| Formula | Case | Functional | Remark | Result |
|---|---|---|---|---|
| H abstraction from adsorbed 1,3-CHD by the Pt(111) surface to form cyclo[CH2CHCHCHCHCH]* and H* | chd: 1,3-cyclohexadiene | harmonic transition-state theory on optB88-vdW//rev-vdW-DF2 | the same calculation in rev-vdW-DF2 missed its lab check on barriers | log10 of the rate constant of the forward reaction in s⁻¹ at 200 °C 6.1; log10 of the rate constant of the forward reaction in s⁻¹ at 300 °C 7.4; log10 of the rate constant of the forward reaction in s⁻¹ at 400 °C 8.2; log10 of the reverse rate constant in s⁻¹ at 300 °C, per site at unit coverages 4.3; log₁₀ of the surface reaction probability per collision from the gas phase at 300 °C 0.0 |
| *CH3CH2OH → *CH3CHOH + *H on CH2CHCH2*-precovered Ir(111), 2.9 CH2CHCH2* nm⁻² | 1.03 nm² cell | harmonic transition-state theory on r²SCAN+rVV10//rev-vdW-DF2 | the same calculation in rev-vdW-DF2 missed its lab check on clean surfaces' barriers | log10 of the rate constant of the forward reaction in s⁻¹ at 200 °C 4.4; log10 of the rate constant of the forward reaction in s⁻¹ at 300 °C 5.7; log10 of the rate constant of the forward reaction in s⁻¹ at 400 °C 6.7; log10 of the reverse rate constant in s⁻¹ at 300 °C, per site at unit coverages 2.7 |